At the r2SCAN+rVV10 level, the reaction Al-O + CH3OH → Al-OCH3 + H-O of one molecule with one Al-O bond in Al2O3 (amorphous) (at one 1.72 Å bond picked for a low product, with the attacked Al bonded to 4 O, and the leaving O to 3 Al at angles of 127° and 148° to the bond, in the product) (remark: a learned potential made the glass; other bonds change too; the molecule falls apart with no barrier; the attacked bond doesn't fully break) shows an atoms-in-molecules (AIM) charge on the Al undergoing attack of 2.50 e, a Bader charge of the leaving oxygen of -1.49 e, a Bader charge of the oxygen from the molecule of -1.43 e and a partial charge (Bader) on the transferred H of 0.63 e.
According to r2SCAN+rVV10, the reaction Al-N + NH3 → Al-NH2 + H-N of one molecule with one Al-N bond in AlN (amorphous) (at one 1.86 Å bond picked for a low product, with the attacked Al bonded to 4 N, and the leaving N to 4 Al at angles of 94°, 101° and 139° to the bond, with the molecule beside it, before it reacts) (remark: a learned potential made the glass; other bonds change too) has an atoms-in-molecules (AIM) charge on the Al undergoing attack of 2.40 e, a Bader charge of the leaving nitrogen of -2.34 e, a Bader charge of the nitrogen from the molecule of -1.59 e and a partial charge (Bader) on the transferred H of 0.48 e.